We ran DFT-PBEsol on TiZrGe$_{2}$Te$_{2}$ (P4mm) and found that its formation energy is -0.8 eV per atom.

We ran rev-vdW-DF2 on Ni$_{2}$CuMo (I4/mmm) and found that its formation energy is 0.1 eV per atom.

We ran MS-B86bl on In$_{6}$PAs$_{5}$ (C222) (remark: doubtful: it includes the strain energy of another functional's geometry) and found that its formation energy is -0.2 eV per atom.

When Ta$_{2}$Se (P4/nmm) is calculated with DFT (LDA), the formation energy is -0.5 eV per atom.

When GeSi$_{5}$C$_{2}$ (Amm2) is calculated with DFT-HSE06, the formation energy is 0.3 eV per atom.

We ran DFT-HSE06 on Ti3Ir2AuGa2Al (Amm2) and found that its formation energy is -0.8 eV per atom.

When HfMgK$_{2}$Te$_{4}$ (I-42m) is calculated with WC, the formation energy is -0.9 eV per atom.

When ZrBi$_{2}$BaO$_{6}$ (R-3) is calculated with DFT (LDA), the formation energy is -2.5 eV per atom.

When AgCuMgSiSe$_{4}$ (I-4) is calculated with DFT-r2SCAN, the formation energy is -0.6 eV per atom.

When KBrCl$_{2}$ (R-3m) is calculated with PET-MAD-S 1.6 (machine-learned potential), the formation energy is -1.2 eV per atom.

We ran DFT (LDA) on Hf4AuSnN2 (P-6m2) (remark: doubtful: it includes the strain energy of another functional's geometry) and found that its formation energy is -1.3 eV per atom.

We ran DFT (LDA) on Mo$_{2}$SrBaO$_{8}$ (Pm) (remark: doubtful: it includes the strain energy of another functional's geometry) and found that its formation energy is -2.8 eV per atom.

We ran MACE-MPA-0 (machine-learned potential) on Pb$_{5}$S$_{4}$Se (R3m) and found that its formation energy is -0.4 eV per atom.

When WTiC (P31m) is calculated with DFT (LDA), the formation energy is -0.5 eV per atom.

We ran r2SCAN+D3(BJ)-ATM on SrYAgSe3 (Cmcm) and found that its formation energy is -1.8 eV per atom.

We ran SevenNet-l3i5 (machine-learned potential) on Al$_{2}$In$_{3}$P$_{2}$As$_{3}$ (R3m) and found that its formation energy is -0.3 eV per atom.